MS-PBEl gives As substituting for Ge in CuTiGe in Pnma (25% As) a density of states within about 0.4 eV of the Fermi energy of 0.602 states/eV per atom.
GGA-PBEsol gives a neutral Lu vacancy defect in Al3LuC3 in P63/mmc, no. 194 (56-atom cell, chemical potentials of the pure elements) (remark: doubtful) a formation energy E_f of 6.41 eV.
PET-OMat-S (machine-learned potential) gives AgAuYCa in F-43m, no. 216 a formation energy from the elements of -0.58 eV per atom.
OFR2 gives Ag at the Mg position in Pt5MgAs in P4/mmm, no. 123 (1 out of 4) a density of states within about 0.4 eV of the Fermi energy of 0.520 states/eV per atom.
HSEsol predicts that the (11-20) surface of CdHg2ZnS4 in P3m1 (6.1 Å film) has an EA of 4.06 eV.
r²SCAN predicts that the (110) surface of V8Co in I4/mmm (18.5 Å film) has an E_surf of 2.93 J/m².
WC gives Cd2Si2P3As in C2 a CBM effective mass of 0.33 mₑ.
r²SCAN gives neutral Ta on the W site (8-fold site) in PdW4Ta5 in P4/mmm, no. 123 (40 atoms per supercell) an average outward relaxation of the first-neighbor shell around the defect of 0.027 Å and a maximum host-atom displacement of 0.027 Å.
LDA+U+SOC predicts that SnCdEu in P63mc, no. 186 has a largest local magnetic moment (spin contribution) of 6.718 μ_B and a largest magnitude of the atomic orbital moment μL of 0.022 μ_B.
GGA-PBEsol gives the (010) surface of YRuSi in Pnma (4.3 Å film) an E_surf of 1.74 J/m².
r²SCAN+rVV10 gives a (100)-oriented Cd3BeS4 surface in I-42m, no. 121 (t_film = 11.2 Å) a calculated bandgap of 1.09 eV.
r²SCAN gives O at the C position (next to 3 Hf and 3 Nb) in Nb2TaHfC4 in R3m, no. 160 (1 out of 16) a substitutional energy of -3.18 eV.
GGA-PBEsol gives a (10-10)-oriented NiMg2Si surface in P63/mmc, no. 194 (t_film = 7.1 Å) an E_surf of 1.52 J/m².
r²SCAN gives a (0001)-oriented RhIr3 surface in P63/mmc, no. 194 (t_film = 4.4 Å) an E_vac − EF of 5.37 eV.
r²SCAN+rVV10 gives NiRe2O8 in P-3m1 (remark: doubtful) a CBM effective mass of 4.52 mₑ.
HSE gives the (100) surface of Ge9C in Imm2 (3.8 Å film) a VBM depth below vacuum of 5.26 eV.
r²SCAN gives RuOsNa2F12 in C2, no. 5 a net spin moment of 0.38 μ_B/atom.
v2-sregTM predicts that AlGa2As3 in R3, no. 146 has a calculated max. energy gap near EF of 1.080 eV and a calculated gap between the highest occupied and lowest unoccupied levels of 1.080 eV.
GGA-PBEsol gives Er at the La position in orthorhombic lanthanum gallium oxide in Pnma, no. 62 (1 out of 8) a net spin magnetization integrated over the cell of 3 μ_B and a largest local magnetic moment (spin contribution) of 2.856 μ_B.
HSE predicts that Li2TlI2Cl in I-42m (remark: doubtful) has a hole effective mass mh* harmonically averaged over directions of 1.693 mₑ.
HSE gives Ag at the Au position in B11 AuTi in P4/nmm, no. 129 (1 out of 16) a substitutional energy of 0.79 eV.
SevenNet-l3i5 (machine-learned potential) predicts that a (001)-oriented tetragonal caesium pertechnetate surface (t_film = 13.9 Å) has an E_surf of 0.11 J/m².
SevenNet-0 (machine-learned potential) predicts that a neutral S vacancy defect (next to 2 O) in K2S2O5 in P21/m, no. 11 (36-atom cell, chemical potentials of the pure elements) has a formation energy E_f of 3.34 eV.
r²SCAN predicts that Ru at the Sn position in NaCl-type tin(II) selenide (1 out of 16) (remark: doubtful) has a substitutional energy of 2.02 eV.
GGA-PBEsol predicts that neutral O in an interstitial position in SnNi14Mn in P4/mmm, no. 123 (32-atom cell, chemical potentials of the pure elements) has a formation energy E_f of 0.84 eV.
r²SCAN predicts that a neutral Lu vacancy defect (site 2 of 2) in lutetium sesquitelluride in Fddd, no. 70 (40 atoms per supercell) (remark: doubtful) has a net spin magnetization integrated over the cell of 0.258 μ_B and a largest local magnetic moment (spin contribution) of 0.071 μ_B.
r²SCAN+D3(BJ) gives Pt at the S position in beta-sulfuric anhydride in P21/c, no. 14 (x_Pt = 12.5%) a net spin magnetization integrated over the cell of 2 μ_B and a largest local magnetic moment (spin contribution) of 0.553 μ_B.
optB88-vdW predicts that a neutral Au vacancy defect in Zn3AuCa in C2/c, no. 15 (30-atom cell, chemical potentials of the pure elements) (remark: doubtful: it includes the strain energy of another functional's geometry) has a formation energy E_f of 1.46 eV.
HISS gives a (11-20)-oriented Sc4GaC2Bi surface in P-6m2, no. 187 (t_film = 5.0 Å) an E_vac − EF of 3.44 eV.
LDA predicts that a (010)-oriented VTi2WC4 surface in C2/m, no. 12 (t_film = 7.5 Å) has an E_vac − EF of 4.35 eV.
r²SCAN predicts that Hf substituting for Ti in TiIrCo2 in P4/mmm (1 in 8) (remark: doubtful) has a substitutional energy of 0.25 eV.
optB86b-vdW gives Bi at the Cu position in copper zinc tin sulfide in I-42m, no. 121 (1 out of 10) (remark: doubtful: it includes the strain energy of another functional's geometry) a substitutional energy of 2.35 eV.